N [P63/mmc, no. 194], under 1.5 GPa
functional: rev-vdW-DF2
remark: doubtful: two programs disagree under rev-vdW-DF2
hole eff. mass (directional harmonic avg.): 2.651 mₑ

Li2O4U [Cmmm, no. 65]
functional: r2SCAN
hole eff. mass (directional harmonic avg.): 2.630 mₑ

C6H8Br4Hg2N2 [P-1, no. 2]
functional: r2SCAN+D4
hole eff. mass (directional harmonic avg.): 1.206 mₑ

AlB3Ga2N6 [P-62m, no. 189]
functional: SCAN
remark: doubtful
hole eff. mass (directional harmonic avg.): 0.690 mₑ

Al5AsP2Sb2 [Imm2, no. 44]
functional: mBJ
hole eff. mass (directional harmonic avg.): 0.311 mₑ

As4Be2GeSi [I-4, no. 82]
functional: PBEsol
hole eff. mass (directional harmonic avg.): 0.196 mₑ

ordered In0.5Ga0.5P [P3m1, no. 156], biaxially strained by +1.5% in the (0001) plane
functional: PBEsol
hole eff. mass (directional harmonic avg.): 0.202 mₑ
ΔE vs. the undeformed cell: 4.716 meV/atom
direction-averaged in-plane stress σ_ip (positive for tension): 2.251 GPa

InK2O4Sc [P-6m2, no. 187]
functional: PBEsol
hole eff. mass (directional harmonic avg.): 1.238 mₑ

Cd2HgMgTe4 [Cm, no. 8]
functional: r2SCAN
hole eff. mass (directional harmonic avg.): 0.204 mₑ

Ac2HfN2Te2 [I4/mmm, no. 139]
functional: WC
hole eff. mass (directional harmonic avg.): 0.298 mₑ
median optical transition energy: 4.064 eV

GeSiO4 [Fdd2], +3% uniaxial strain along [001]
functional: PBEsol
hole eff. mass (directional harmonic avg.): 2.195 mₑ
ΔE vs. the undeformed cell: 2.816 meV/atom
uniaxial stress (+ tensile, − compressive): 2.095 GPa

BaHfNa2Se4 [I-42m, no. 121]
functional: LDA
hole eff. mass (directional harmonic avg.): 0.898 mₑ